Computed values

With r²SCAN, we obtain for an In atom (bonded to 5 O; to 6 O without the defect; 2.45 Å from the defect) at an O vacancy holding one H (charge +1; as H on metal; the missing O was bonded to 1 In, 1 Ga and 2 Zn; nearest metals Ga at 1.9 Å, Zn at 2.3 Å, Zn at 2.4 Å, In at 2.5 Å and Zn at 3.2 Å) in non-crystalline InGaZnO4 (remark: such values missed their lab check, which had only other elements; a learned potential made the glass) a quadrupole coupling C_Q of ¹¹⁵In of -256 MHz and a field-gradient asymmetry η of 0.43.
Calculations on the dissociation of adsorbed MoO2Cl2 into adsorbed MoOCl2 and O on NH-precovered Mo(110) (10.7 NH per nm²) (1.12 nm² cell) with harmonic transition-state theory on r2SCAN+rVV10//rev-vdW-DF2 (remark: the same calculation in rev-vdW-DF2 missed its lab check on clean surfaces' barriers; the layer rearranges into a higher form than its reference, and a lower one may exist; may be too fast, as any rise to the separated fragments isn't counted) yield a log10 of the forward rate constant in s⁻¹ (200 °C) of 3.6, a log10 of the forward rate constant in s⁻¹ (300 °C) of 5.3, a log10 of the forward rate constant in s⁻¹ (400 °C) of 6.5 and a log10 of the reaction probability per collision from the gas (300 °C, if the layer doesn't block it) of 0.0.
With LAK on r2SCAN geometries, we obtain for an O atom (bonded to 2 In and 2 Zn at 2.03 to 2.17 Å) in a-In-Zn-O (cation ratio In:Zn = 2:1) (defect-free, quenched sample 2) (remark: such values missed their lab check; a learned potential made the glass) a quadrupole coupling C_Q of ¹⁷O of -3.24 MHz.
Calculations on the reaction Mo(cht)(CO)2* + H2 → MoH(CO)2(cht·H)* on amorphous Al2O3 with 7.2 OH per nm², carrying the product of Mo(cht)(CO)3 → Mo(cht)(CO)2* + CO (1.11 nm² cell) with HSE06-D3(BJ)//r2SCAN+rVV10 (remark: not checked against measurements; a higher saddle may lie on the way; one patch of a glass that a learned potential made; the slab has a lower form) yield an activation barrier (from the adsorbed state) of 1.31 eV and a transition-state energy (relative to the separated reactants) of 1.16 eV.
With r²SCAN, we obtain for Co at the Σ3 (111)[1-10] symmetric tilt grain boundary in bcc W (one solute atom per 0.70 nm²) (remark: not checked against measurements) a free-surface segregation energy from a substitutional site in bulk W (negative if bound) (solute left where the cleavage finds it) of -1.28 eV.
With RPBE on rescaled rev-vdW-DF2 geometries, we obtain for substitutional Ta at a lattice site 0.8 Å below the stepped Ru(10-15) surface (remark: the same calculation in rev-vdW-DF2 missed its lab check on pure metals) a substitution energy (Ta taken from solid Ta, Ru returned to solid Ru) of -1.05 eV and a segregation energy (from the like site 3.9 Å deep, negative if this site is favored) of -0.17 eV.
With rev-vdW-DF2, we obtain for an adlayer of OH on Al-terminated Al3Ti(110) (1.4 nm² cell) (remark: the surface itself rearranges) a work function (10.7 per nm²) of 3.06 eV, a mean Bader charge per adsorbate (10.7 per nm²) of -0.91 e, a work function (12.9 per nm²) of 2.88 eV, a mean Bader charge per adsorbate (12.9 per nm²) of -0.90 e, a work function (15.0 per nm²) of 2.56 eV and a mean Bader charge per adsorbate (15.0 per nm²) of -0.90 e.
Calculations on a V_O filled by two H in amorphous In-Ga-Zn-O, In:Ga:Zn = 2:3:1 (mean over sites) with DD-PBE0 (remark: a learned potential made the glass; not checked against measurements) yield a transition level below conduction band (+2/0) of -0.07 eV and a transition level below conduction band (+2/0, after any downhill hop at each charge) of -0.05 eV.
With RPBE ΔSCF on r2SCAN+rVV10 geometries, we obtain for a C atom (bonded to 3 H and C; one of 2 alike) of intact adsorbed acetone on Si-terminated bare CoSi2(111) surface (outermost trilayer Si-Co-Si) (coverage 0.91 per nm²) (remark: its lab check passed, but had no case like this; a bond of the surface opens) a core-level C 1s binding energy (from the Fermi level, calibrated to one measured line) of 284.24 eV.
Calculations on a surface Ti atom (bonded to 5 O, and to Br of the adsorbate; 0.5 Å below the adsorbate-free surface's top heavy atom) beside reacted HBr (split into Br (on Ti) and H (on O)) on bare TiO2 anatase (101) surface (coverage 0.86 per nm²) with HSE06 ΔSCF on r2SCAN+rVV10 geometries (remark: its lab check passed, but had no case like this; other products may be lower; less sure for a transition metal in a compound) yield a core-level Ti 2p3/2 binding-energy shift (relative to the substrate's own line) of -0.19 eV.
With r2SCAN+rVV10, we obtain for a free-standing (001) slab of polar orthorhombic (Pca21) Hf0.5Zr0.5O2 with 2 cation layers (polar axis c, Hf and Zr in alternate planes, 1×2 cell, with 1 × (O²⁻ added on the positive face and O²⁻ taken off on the negative face) per 53 Å² cell, faces named by its polarization as cut) (remark: not checked against measurements) an energy of the crystal that it was cut from relative to the bulk monoclinic (P21/c) phase of 39.3 meV per cation.
Calculations on a Σ3 asymmetric tilt grain boundary joining (552) and (112) planes about a [1-10] tilt axis in CsCl-type RuAl with RPBE (remark: not checked against measurements) yield a work of separation of 3.34 J/m².